Computed values

An ordered monolayer of the amine C6H7N (R-NH2 → RNH2*, R = phenyl) on unmodified HfO2(-111) in the monoclinic phase (2.29 × 10¹⁴ molecules/cm², 1 per cell) was studied in rev-vdW-DF2 (remark: this kind of calculation missed its lab check), where its monolayer thickness (top atom of the uncoated surface to top atom of the molecules, excluding H) equals 3.1 Å.
N_O in a-InGaZnO4 (O site, originally CN = 3 with r(O–Ga) = 1.89, 1.89 Å and r(O–In) = 2.20 Å) was studied in HSE06 hybrid DFT (remark: a learned potential made the glass; not checked against measurements, and a related check on crystals missed; a single hole may be bound too weakly; one site in one model), where its (+/0) CTL below the CBM equals 0.70 eV, its (0/−) CTL below the CBM equals 0.60 eV, its (+/0) CTL above the VBM equals 1.70 eV and its (0/−) CTL above the VBM equals 1.80 eV.